Simulation summary

r²SCAN-D4/SMD//B3LYP-D4 with 12 explicit outer waters run on [WO4]2- + C2H6O2 = [WO3(C2H4O2)(H2O)]2- (aqueous), ligand, in any protonation state: ethylene glycol (remark: not checked against measurements, and ωB97M-V/SMD's mean absolute error on binding constants is 2.5 log units) finished: decimal logarithm of the equilibrium constant K at 25 °C = -0.6
ωB97M-V/C-PCM//B3LYP-D4 with no outer waters run on [NbO(C6H5O2)(OH)2(H2O)](aq) + C6H6O2(aq) = [Nb(C6H4O2)(C6H5O2)(OH)2(H2O)](aq) + H2O, ligand, in any protonation state: catecholate (remark: not checked against measurements, and ωB97M-V/SMD's mean absolute error on binding constants is 9.3 log units) finished: decimal logarithm of the equilibrium constant K at 25 °C = 2.3
r²SCAN-D4/SMD//B3LYP-D4 with no outer waters run on reaction [TiO(OH)4]²⁻ + C4H6O5 ⇌ [Ti(C4H3O5)(OH)3]²⁻ + 2 H2O in aqueous solution, ligand, in any protonation state: L-malate (remark: not checked against measurements, and ωB97M-V/SMD's mean absolute error on binding constants is 9.3 log units) finished: decimal logarithm of the equilibrium constant K at 25 °C = 26.4
LC-ωPBE-D3(BJ)/SMD//B3LYP-D4 with no outer waters run on reaction [Sb(OH)6]⁻ + H3PO4 ⇌ [Sb(H2PO4)(OH)5]⁻ + H2O in aqueous solution, ligand, in any protonation state: phosphate (remark: not checked against measurements, and ωB97M-V/SMD's mean absolute error on binding constants is 9.3 log units) finished: decimal logarithm of the equilibrium constant K at 25 °C = 8.5
ωB97M-V/SMD//B3LYP-D4 with no outer waters run on [Ge(H2SiO4)(OH)4]2- + H4SiO4 = [Ge(H3SiO4)2(OH)4]2- (aqueous), ligand, in any protonation state: silicate (remark: not checked against measurements, and ωB97M-V/SMD's mean absolute error on binding constants is 9.3 log units) finished: decimal logarithm of the equilibrium constant K at 25 °C = 4.6, standard-state reaction Gibbs free energy (25 °C) = -26.5 kJ mol⁻¹
PBE0-D3(BJ)/SMD//B3LYP-D4 with no outer waters run on Ge(OH)4 + C6H6O = Ge(C6H5O)(OH)3(H2O) (aqueous), ligand, in any protonation state: phenolate (remark: not checked against measurements, and ωB97M-V/SMD's mean absolute error on binding constants is 9.3 log units) finished: decimal logarithm of the equilibrium constant K at 25 °C = -7.6
LC-ωPBE-D3(BJ)/SMD//B3LYP-D4 with no outer waters run on the aqueous equilibrium [WO2(C2O4)(OH)2]²⁻ + C2H2O4 ⇌ [WO2(C2HO4)(C2O4)(OH)]²⁻ + H2O, ligand, in any protonation state: oxalate (remark: not checked against measurements, and ωB97M-V/SMD's mean absolute error on binding constants is 9.3 log units) finished: decimal logarithm of the equilibrium constant K at 25 °C = 5.8
r²SCAN-D4/SMD//B3LYP-D4 with no outer waters run on the aqueous equilibrium [WO3(OH)]⁻ + C7H6O3 ⇌ [WO2(C7H4O3)(OH)(H2O)]⁻, ligand, in any protonation state: salicylate (remark: not checked against measurements, and ωB97M-V/SMD's mean absolute error on binding constants is 9.3 log units) finished: decimal logarithm of the equilibrium constant K at 25 °C = 2.0
ωB97M-V/C-PCM//B3LYP-D4 with no outer waters run on reaction [Ge(C2O4)(OH)4]²⁻ + C2H2O4 ⇌ [Ge(C2O4)2(OH)2]²⁻ + 2 H2O in aqueous solution, ligand, in any protonation state: oxalate (remark: not checked against measurements, and ωB97M-V/SMD's mean absolute error on binding constants is 9.3 log units) finished: decimal logarithm of the equilibrium constant K at 25 °C = 19.7
r²SCAN-D4/SMD//B3LYP-D4 with 12 explicit outer waters run on formation of [TaO(C2H4NO2)(OH)3]⁻ and 2 H2O from [TaO(OH)4(H2O)]⁻ and C2H5NO2 in water, ligand, in any protonation state: acetohydroxamate (remark: not checked against measurements, and ωB97M-V/SMD's mean absolute error on binding constants is 2.5 log units) finished: decimal logarithm of the equilibrium constant K at 25 °C = 7.0
DLPNO-CCSD(T)/CBS//B3LYP-D4 plus ωB97M-V/SMD solvation with no outer waters run on the aqueous equilibrium [ReO3(OH)(H2O)] + C4H6O6 ⇌ [ReO3(C4H5O6)(H2O)] + H2O, ligand, in any protonation state: L-tartrate (remark: not checked against measurements, and ωB97M-V/SMD's mean absolute error on binding constants is 9.3 log units) finished: decimal logarithm of the equilibrium constant K at 25 °C = -1.1
r²SCAN-D4/SMD//B3LYP-D4 with no outer waters run on the aqueous equilibrium [CrO2(OH)2] + C6H8O7 ⇌ [CrO2(C6H7O7)(OH)] + H2O, ligand, in any protonation state: citrate (remark: not checked against measurements, and ωB97M-V/SMD's mean absolute error on binding constants is 9.3 log units) finished: decimal logarithm of the equilibrium constant K at 25 °C = -2.2
r²SCAN-D4/SMD//B3LYP-D4 with 12 explicit outer waters run on formation of [MoO2(C6H4O2)2]²⁻ from [MoO3(C6H4O2)]²⁻ and C6H6O2 in aqueous solution with release of H2O, ligand, in any protonation state: catecholate (remark: not checked against measurements, and ωB97M-V/SMD's mean absolute error on binding constants is 2.5 log units) finished: decimal logarithm of the equilibrium constant K at 25 °C = 7.9
r²SCAN-D4/SMD//B3LYP-D4 with no outer waters run on reaction [TeO(C2H3O2)(OH)4]⁻ + C2H4O2 ⇌ [TeO(C2H3O2)2(OH)3]⁻ + H2O in aqueous solution, ligand, in any protonation state: acetate (remark: not checked against measurements, and ωB97M-V/SMD's mean absolute error on binding constants is 9.3 log units) finished: decimal logarithm of the equilibrium constant K at 25 °C = -2.6
ωB97M-V/C-PCM//B3LYP-D4 with no outer waters run on the aqueous equilibrium [Ge(C2H3O2)(OH)4]⁻ + C2H4O2 ⇌ [Ge(C2H3O2)2(OH)3]⁻ + H2O, ligand, in any protonation state: acetate (remark: not checked against measurements, and ωB97M-V/SMD's mean absolute error on binding constants is 9.3 log units) finished: decimal logarithm of the equilibrium constant K at 25 °C = -0.5
r²SCAN-D4/SMD//B3LYP-D4 with no outer waters run on [NbO(OH)3(H2O)2](aq) + C2H4O2(aq) = [NbO(C2H3O2)(OH)2(H2O)2](aq) + H2O, ligand, in any protonation state: acetate (remark: not checked against measurements, and ωB97M-V/SMD's mean absolute error on binding constants is 9.3 log units) finished: decimal logarithm of the equilibrium constant K at 25 °C = 2.7
r²SCAN-D4/SMD//B3LYP-D4 with no outer waters run on [VO(C6H5O2)(OH)(H2O)2]⁺(aq) + C6H6O2(aq) ⇌ [VO(C6H5O2)2(H2O)2]⁺(aq) + H2O, ligand, in any protonation state: catecholate (remark: not checked against measurements, and ωB97M-V/SMD's mean absolute error on binding constants is 9.3 log units) finished: decimal logarithm of the equilibrium constant K at 25 °C = 1.2
LC-ωPBE-D3(BJ)/SMD//B3LYP-D4 with no outer waters run on the aqueous equilibrium [Hf(OH)4(H2O)2] + C4H7NO4 ⇌ [Hf(C4H6NO4)(OH)3(H2O)2] + H2O, ligand, in any protonation state: L-aspartate (remark: not checked against measurements, and ωB97M-V/SMD's mean absolute error on binding constants is 9.3 log units) finished: decimal logarithm of the equilibrium constant K at 25 °C = 8.0
r²SCAN-D4/SMD//B3LYP-D4 with no outer waters run on formation of [AsO(C2H4NO2)2(OH)2]⁻ and 2 H2O from [As(C2H4NO2)(OH)5]⁻ and C2H5NO2 in water, ligand, in any protonation state: glycinate (remark: not checked against measurements, and ωB97M-V/SMD's mean absolute error on binding constants is 9.3 log units) finished: decimal logarithm of the equilibrium constant K at 25 °C = -2.2
r²SCAN-D4/SMD//B3LYP-D4 with 12 explicit outer waters run on aqueous equilibrium [MoO3(HPO4)]²⁻ + H3PO4 + H2O ⇌ [MoO2(HPO4)(H2PO4)(OH)(H2O)]²⁻, ligand, in any protonation state: phosphate (remark: not checked against measurements, and ωB97M-V/SMD's mean absolute error on binding constants is 2.5 log units) finished: decimal logarithm of the equilibrium constant K at 25 °C = -1.9
ωB97M-V/C-PCM//B3LYP-D4 with no outer waters run on the aqueous equilibrium [TiO(H2O)5]²⁺ + C3H6O3 ⇌ [Ti(C3H5O3)(OH)(H2O)3]²⁺ + 2 H2O, ligand, in any protonation state: L-lactate (remark: not checked against measurements, and ωB97M-V/SMD's mean absolute error on binding constants is 9.3 log units) finished: decimal logarithm of the equilibrium constant K at 25 °C = 1.1
r²SCAN-D4/SMD//B3LYP-D4 with 12 explicit outer waters run on reaction [Ti(H3SiO4)(OH)5]²⁻ + H4SiO4 ⇌ [TiO(H3SiO4)2(OH)2]²⁻ + 2 H2O in aqueous solution, ligand, in any protonation state: silicate (remark: not checked against measurements, and ωB97M-V/SMD's mean absolute error on binding constants is 2.5 log units) finished: decimal logarithm of the equilibrium constant K at 25 °C = -1.1
ωB97M-V/SMD//B3LYP-D4 with 12 explicit outer waters run on [MoO(OH)3(H2O)](aq) + C3H4O4(aq) = [MoO(C3H2O4)(OH)(H2O)2](aq) + H2O, ligand, in any protonation state: malonate (remark: not checked against measurements, and ωB97M-V/SMD's mean absolute error on binding constants is 2.5 log units) finished: decimal logarithm of the equilibrium constant K at 25 °C = 5.8, standard-state reaction Gibbs free energy (25 °C) = -32.8 kJ mol⁻¹
ωB97M-V/SMD//B3LYP-D4 with no outer waters run on reaction [VO2(OH)2]⁻ + C6H8O7 ⇌ [VO(C6H5O7)(OH)(H2O)]⁻ + H2O in aqueous solution, ligand, in any protonation state: citrate (remark: not checked against measurements, and ωB97M-V/SMD's mean absolute error on binding constants is 9.3 log units) finished: decimal logarithm of the equilibrium constant K at 25 °C = 2.7, standard-state reaction Gibbs free energy (25 °C) = -15.7 kJ mol⁻¹